First-principles data

r²SCAN+rVV10 run on Mg_1 on Mo(110), unreacted with the surface (remark: this method missed its lab check) finished: energy released on adsorbing a free atom from vacuum (positive if exothermic) = 2.31 eV
DD-r²SCAN + one-dimensional multiphonon theory with HSE06 coupling run on CaF2 in No. 225, vacant fluorine site (VF), net spin 0 μB at charge +1 and 1 μB at charge 0 (remark: from an extrapolated curve; near or past the s-wave limit, so it only shows fast capture; such values missed their lab check badly, and real capture can be far faster) finished: σn (direct multiphonon, 300 K, q = +1) = 3.7e-13 cm²